Compound	Symmetry	System	measured	Method	Remark	Result
ZnPb$_{3}$SeTe$_{3}$	Pm	fixed Hg$_{3}$ZnSeTe$_{3}$ cell	-	DFT-PBEsol	-	density of states within about 0.2 eV of the Fermi level 0.214 states/eV per atom
CuScMg	Cmcm	fixed MgScPt cell	-	HISS	-	density of states within about 0.2 eV of the Fermi level 0.537 states/eV per atom
Pd$_{3}$Si$_{2}$	R$\bar{3}$m	under biaxial strain of +2.4% in the (0001) plane, other dimensions fixed	-	TM	-	density of states within about 0.2 eV of the Fermi level 0.481 states/eV per atom; energy relative to the unstrained cell 17.13 meV/atom; mean in-plane stress, positive in tension 7.748 GPa
Heusler GaCo$_{2}$Fe	-	-	-	DFT-r2SCAN	-	density of states within about 0.2 eV of the Fermi level 0.399 states/eV per atom; mean Fermi velocity 4.906 10⁵ m/s; spin polarisation near the Fermi level -7.75 %; largest spin moment on one atom 2.961 μB
MoW$_{2}$Ta$_{3}$	P4/mmm	-	-	DFT-HSE06	-	density of states within about 0.2 eV of the Fermi level 0.608 states/eV per atom
hexagonal Mn3Ge	P63/mmc	+1.6% biaxial strain in the (0001) plane	unstrained Mn3Ge (hexagonal, P63/mmc): ordered moment = 2 μB (for Mn, neutron diffraction)	r2SCAN+rVV10	-	density of states within about 0.2 eV of the Fermi level 0.747 states/eV per atom; spin polarisation near the Fermi level -38.59 %; largest spin moment on one atom 3.605 μB
PdFe$_{3}$C	Pm$\bar{3}$m	-	-	optB86b-vdW+SOC	-	density of states within about 0.2 eV of the Fermi level 1.181 states/eV per atom; largest spin moment on one atom 2.283 μB; largest orbital moment on one atom, in size 0.058 μB
AlCu$_{2}$BaS$_{4}$	I$\bar{4}$2m	-	-	DFT-HSE06	-	density of states within about 0.2 eV of the Fermi level 0.379 states/eV per atom
Lu$_{3}$MgN	Pm$\bar{3}$m	-	-	DFT-HSE06	doubtful: the average over energy may be far from the value at the Fermi level itself, and can even change the other way	density of states within about 0.2 eV of the Fermi level 0.566 states/eV per atom
Al$_{5}$Ni$_{2}$Ru$_{3}$	P2/m	-	-	DFT-r2SCAN	-	density of states within about 0.2 eV of the Fermi level 0.212 states/eV per atom
NiPdSi$_{2}$	Pmn2$_{1}$	-	-	rSCAN	-	density of states within about 0.2 eV of the Fermi level 0.285 states/eV per atom
CuLi$_{4}$Si	P4/mmm	-	-	DFT-r2SCAN	-	density of states within about 0.2 eV of the Fermi level 0.298 states/eV per atom; Drude plasma energy (mean over directions) 3.593 eV; Drude plasma energy (in the basal plane) 4.190 eV; Drude plasma energy (along c) 1.900 eV; resistivity times mean free path, ρλ (mean over directions) 21.91 10⁻¹⁶ Ω m²; resistivity times mean free path, ρλ (in the basal plane) 16.29 10⁻¹⁶ Ω m²
PdFe$_{4}$Cr	F$\bar{4}$3m	-	-	MS1	-	density of states within about 0.2 eV of the Fermi level 0.862 states/eV per atom; spin polarisation near the Fermi level -44.06 %; largest spin moment on one atom 2.688 μB
Au$_{4}$PdSc	C2/m	-	-	DFT (LDA)	-	density of states within about 0.2 eV of the Fermi level 0.431 states/eV per atom
Ni$_{2}$Cu$_{2}$AsP	P4mm	-	-	AM05	-	density of states within about 0.2 eV of the Fermi level 0.652 states/eV per atom
In$_{2}$CuSrGe	I4mm	-	-	r2SCAN+SOC	-	density of states within about 0.2 eV of the Fermi level 0.239 states/eV per atom